Task: estimate the r²SCAN+D3(BJ) result for WSCl4 (P-1) (at 2 GPa).
Answer: longest distance from S to its first shell of neighbours 2.080 Å and change in volume -10.93 %